DFT results

When BaF2 (Fm-3m, no. 225) (CaF2-type, under pure shear stress on (111) along [11-2]) is calculated with r2SCAN meta-GGA, the distance between the F-F neighbours that the load stretches most (at 0% shear strain) is 3.097 Å, the distance between the F-F neighbours that the load stretches most (at 1.4% shear strain) is 3.112 Å, the distance between the F-F neighbours that the load stretches most (at 3.5% shear strain) is 3.133 Å, the distance between the F-F neighbours that the load stretches most (at 7% shear strain) is 3.168 Å, the distance between the F-F neighbours that the load stretches most (at 10.5% shear strain) is 3.202 Å and the distance between the F-F neighbours that the load stretches most (at 14% shear strain) is 3.236 Å.